r2SCAN+rVV10 run on CdSnSbAs (I2₁2₁2₁) finished: √⟨u²⟩ per Cartesian component for Cd at 0 K = 0.048 angstrom, √⟨u²⟩ per Cartesian component for Sn at 0 K = 0.041 angstrom, √⟨u²⟩ per Cartesian component for Sb at 0 K = 0.041 angstrom, √⟨u²⟩ per Cartesian component for As at 0 K = 0.045 angstrom